Simulation summary

1. WRh2Ir (Ama2): DFT (r2SCAN) zz component of the Ir electric-field-gradient tensor in its principal axis system -7.09 ×10²¹ V/m², iridium electric field gradient (EFG) asymmetry parameter 0.26, magnitude of the Ir quadrupole coupling constant 140 MHz, highest NQR transition frequency for Ir 70.8 MHz
2. Mg₃CuAu₂ (Cmmm): DFT (r2SCAN) zz component of the Au electric-field-gradient tensor in its principal axis system 3.14 ×10²¹ V/m², gold electric field gradient (EFG) asymmetry parameter 0.01, magnitude of the Au quadrupole coupling constant 41.5 MHz, highest NQR transition frequency for Au 20.8 MHz
3. AuNbF₁₀ (P1̄): r2SCAN+rVV10 zz component of the Au electric-field-gradient tensor in its principal axis system -15.3 ×10²¹ V/m², gold electric field gradient (EFG) asymmetry parameter 0.26, magnitude of the Au quadrupole coupling constant 203 MHz, highest NQR transition frequency for Au 103 MHz
4. Ba₄PdP (C2/m): r2SCAN+rVV10 zz component of the P electric-field-gradient tensor in its principal axis system 0.85 ×10²¹ V/m², phosphorus electric field gradient (EFG) asymmetry parameter 0.72
5. AuSn₂P (R3m): DFT (r2SCAN) zz component of the Au electric-field-gradient tensor in its principal axis system -9.58 ×10²¹ V/m², gold electric field gradient (EFG) asymmetry parameter 0.00, magnitude of the Au quadrupole coupling constant 127 MHz, highest NQR transition frequency for Au 63.3 MHz
6. Cu₆AuZn₅ (Immm): DFT (r2SCAN) zz component of the Au electric-field-gradient tensor in its principal axis system 3.95 ×10²¹ V/m², gold electric field gradient (EFG) asymmetry parameter 0.51, magnitude of the Au quadrupole coupling constant 52.2 MHz, highest NQR transition frequency for Au 27.2 MHz
7. YAuSnSeS₂ (Cmcm): r2SCAN+rVV10 zz component of the Au electric-field-gradient tensor in its principal axis system -42.1 ×10²¹ V/m², gold electric field gradient (EFG) asymmetry parameter 0.10, magnitude of the Au quadrupole coupling constant 557 MHz, highest NQR transition frequency for Au 279 MHz
8. Zr₂IrP (P2₁/m): DFT (r2SCAN) zz component of the Ir electric-field-gradient tensor in its principal axis system 10.6 ×10²¹ V/m², iridium electric field gradient (EFG) asymmetry parameter 0.44, magnitude of the Ir quadrupole coupling constant 208 MHz, highest NQR transition frequency for Ir 107 MHz
9. CsAu₃Se₂ (P3̄m1): r2SCAN+rVV10 zz component of the Au electric-field-gradient tensor in its principal axis system -41.3 ×10²¹ V/m², gold electric field gradient (EFG) asymmetry parameter 0.13
10. CsHgScBr6 (P312): r2SCAN+rVV10 zz component of the Hg electric-field-gradient tensor in its principal axis system 0.84 ×10²¹ V/m², mercury electric field gradient (EFG) asymmetry parameter 0.00
11. SmOs4B4 (P42/n): DFT (r2SCAN) zz component of the Os electric-field-gradient tensor in its principal axis system 19.2 ×10²¹ V/m², osmium electric field gradient (EFG) asymmetry parameter 0.54, magnitude of the Os quadrupole coupling constant 400 MHz, highest NQR transition frequency for Os 209 MHz, boron electric field gradient (EFG) asymmetry parameter 0.43
12. La3Au2Sn4 (C2/m): DFT (r2SCAN) zz component of the Au electric-field-gradient tensor in its principal axis system 22.5 ×10²¹ V/m², gold electric field gradient (EFG) asymmetry parameter 0.36, magnitude of the Au quadrupole coupling constant 298 MHz, highest NQR transition frequency for Au 152 MHz